Co-Ni compound Co7Ni3 (Amm2), copper interstitial (Cu_i) by DFT-r2SCAN (remark: with one Co atom pushed out of its site) => volume change on inserting one Cu atom 18.6 Å³
ordered Mg0.5Cd0.5Te (P-4m2), copper interstitial (Cu_i) by r2SCAN+rVV10 => volume change on inserting one Cu atom 12.7 Å³, difference in total cell magnetic moment (with minus without one interstitial Cu atom) 0.00 μ_B